{"formula": "gas-phase dissociative electron attachment e⁻ + AlMe2(NEt2) → AlMe(NEt2) + CH3⁻", "xc": "B2GP-PLYP-D3(BJ)//ωB97X-D3(BJ)", "remark": "not checked against measurements", "0 K thermochemical limit for the reaction [eV]": 3.55}